Compound; Case; Functional; Remark; Shortest I-Ir distance (adsorbate I, surface Ir) [Å]; Longest I-Si bond length in the adsorbate [Å]; Si–H bond length in the adsorbate [Å]
SiH2I2 adsorbed on Si-terminated IrSi(011) (axes b < a < c) precovered with 19.1 Ir per nm²; 1.57 nm² cell; rev-vdW-DF2; it may split as it lands; 2.65; 2.52; 1.49